Simulation summary

Task: estimate the r2SCAN+D3(BJ) result for Bi substituting for Pt (site 3 of 3) in VPt3Se5Te3 (P3m1) (1 in 9).
Answer: substitution energy E_sub 1.65 eV

Q: What does HSE06 give for substitutional Ta on the W site (site 1 of 2) in tricalcium tungstate (Ca₃WO₆) (R3̄) (1 in 4) (remark: doubtful: it includes the strain energy of another functional's geometry)?
A: The substitution energy E_sub is 0.36 eV.

Task: estimate the r2SCAN+D3(BJ) result for substitutional Ag on the Zn site (next to 4 Al, 4 Ta and 4 Zn) in Al₃Zn₃Ta₂ (Pmmm) (1 in 12).
Answer: substitution energy E_sub 0.36 eV

Task: estimate the r2SCAN+D3(BJ) result for substitutional Mg on the Zn site in In₂ZnSr₂ (C2/m) (1 in 6).
Answer: substitution energy E_sub 0.21 eV

Q: What does r²SCAN give for Mn substituting for Cr (14-fold site) in V4MoCr3 (Pmmm) (1 in 12)?
A: The substitution energy E_sub is -0.42 eV.

Q: What does BEEF-vdW give for Br substituting for O (site 2 of 5) in Li4MoO5 (P-1) (1 in 20) (remark: doubtful: it includes the strain energy of another functional's geometry)?
A: The substitution energy E_sub is 3.29 eV.

Task: estimate the PBEsol result for substitutional Lu on the Sn site in columbite-type tin dioxide (1 in 8).
Answer: substitution energy E_sub -2.56 eV

Task: estimate the r²SCAN result for Li substituting for Ga (5-fold site) in LaZnGa3 (I4mm) (1 in 15).
Answer: substitution energy E_sub 0.54 eV

Task: estimate the PBEsol result for Sn substituting for Te in Te (P3121) (1 in 27) (remark: doubtful).
Answer: substitution energy E_sub -0.25 eV

Task: estimate the HSE06 result for Mo substituting for Ta (site 1 of 4) in Ti3Ta4SiC4 (P3m1) (1 in 16) (remark: doubtful: it includes the strain energy of another functional's geometry).
Answer: substitution energy E_sub 0.47 eV

Q: What does SevenNet-0 (machine-learned potential) give for substitutional Sn on the Ge site in tetragonal copper cadmium germanium selenide (1 in 8)?
A: The substitution energy E_sub is -0.24 eV.

Q: What does PBEsol give for substitutional Zn on the Cd site (site 2 of 2) in Cd₂Ba₂As₃ (C2/m) (1 in 12)?
A: The substitution energy E_sub is 0.05 eV.

Q: What does HSE06 give for Br substituting for Se in a sheet of PtSSe (1 in 12) (remark: doubtful: a missing or small moment may come from starting with too little spin, or none)?
A: The substitution energy E_sub is 1.46 eV.

Task: estimate the HSE06 result for substitutional Mg on the Si site in copper metasilicate (CuSiO₃) (Pmma) (1 in 8) (remark: not the ground state; doubtful: it includes the strain energy of another functional's geometry).
Answer: substitution energy E_sub 5.53 eV

Q: What does r²SCAN give for substitutional O on the S site in stannite copper zinc germanium sulfide (1 in 16)?
A: The substitution energy E_sub is -0.59 eV.

Q: What does PET-OMAD-S (machine-learned potential) give for substitutional Sn on the Sb site (site 2 of 3) in ordered GaP₀.₂₅Sb₀.₇₅ (R3m) (1 in 12)?
A: The substitution energy E_sub is 0.64 eV.

Q: What does PBEsol give for substitutional Si on the Al site (next to 6 Al and 8 Ru) in Al₄AuRu₃ (Pmmm) (1 in 16)?
A: The substitution energy E_sub is -0.02 eV.

Q: What does PBEsol give for substitutional Ti on the Hf site in HfYB₄ (P3̄m1) (1 in 9)?
A: The substitution energy E_sub is 0.25 eV.

Q: What does HSE06 give for substitutional In on the vanadium site in a sheet of VHfS₂Se₂ (1 in 6)?
A: The substitution energy E_sub is 2.23 eV.

Task: estimate the HSE06 result for Au substituting for Si in beta-MoSi2 (P6222) (1 in 18) (remark: doubtful: it includes the strain energy of another functional's geometry).
Answer: substitution energy E_sub 2.32 eV

Q: What does r²SCAN give for substitutional Mn on the Ru site (next to 4 Al, 6 Ru and 4 Ta) in Al₄Ru₅Ta (P4/mmm) (1 in 20)?
A: The substitution energy E_sub is 1.38 eV.

Q: What does r2SCAN+D3(BJ) give for substitutional Br on the Te site in Mo₃TaSe₇Te (P3m1) (1 in 4) (remark: doubtful: the cells may differ in a second way, such as a distortion that only some of them made, so their differences needn't come from the stated change)?
A: The substitution energy E_sub is -0.08 eV.

Q: What does r²SCAN give for substitutional Pb on the Sn site (4-fold site) in Sn₃GaRh₄La₂ (C222) (1 in 9)?
A: The substitution energy E_sub is 0.83 eV.

Q: What does HSE06 give for F substituting for B in Pt2B (P63/mmc) (1 in 8)?
A: The substitution energy E_sub is 1.64 eV.

Task: estimate the rev-vdW-DF2 result for substitutional Ga on the In site in InLa₄Te₃ (I4/mmm) (1 in 4) (remark: doubtful: it includes the strain energy of another functional's geometry).
Answer: substitution energy E_sub -0.26 eV

Task: estimate the PBEsol result for substitutional Hf on the Zn site in zinc telluride (ZnTe) (F4̄3m) (1 in 16).
Answer: substitution energy E_sub 1.99 eV

Q: What does MACE-MPA-0+D3(BJ) (machine-learned potential) give for substitutional Sn on the Nb site in NbScMg₂O₆ (R3) (1 in 4)?
A: The substitution energy E_sub is 4.20 eV.

Q: What does HSE06 give for substitutional Sb on the P site (next to 3 Al and 1 In) in AlIn₅P₂As₄ (P3m1) (1 in 8) (remark: doubtful: it includes the strain energy of another functional's geometry)?
A: The substitution energy E_sub is 0.27 eV.

Task: estimate the BEEF-vdW result for substitutional Zr on the Ca site in IrCa₆Sr₂ (Fm3̄m) (1 in 24) (remark: doubtful: it includes the strain energy of another functional's geometry).
Answer: substitution energy E_sub 1.21 eV

Q: What does TM give for substitutional Ta on the vanadium site (site 1 of 3) in NiV₅ (C2/m) (1 in 20) (remark: doubtful: it includes the strain energy of another functional's geometry)?
A: The substitution energy E_sub is 0.22 eV.

Task: estimate the SevenNet-0 (machine-learned potential) result for substitutional Ta on the Ti site in Rh₆Ti₂B (Fm3̄m) (1 in 8).
Answer: substitution energy E_sub 0.19 eV

Q: What does HSE06 give for substitutional Sn on the P site in copper selenophosphate (Cu₃PSe₄) (I4̄2m) (1 in 5) (remark: doubtful: it includes the strain energy of another functional's geometry)?
A: The substitution energy E_sub is -0.47 eV.